{"formula": "Zn adatom on free-standing 1L 1H-MoSe₂ with one top-face Se atom exchanged for O", "xc": "RPBE on r²SCAN+rVV10 geometries", "remark": "not checked against measurements", "top-to-bottom penetration barrier (Eb) from the as-landed adsorbed state [eV]": 4.07, "crossing barrier from the lower face to the upper face, with the landed adatom as initial state [eV]": 4.14}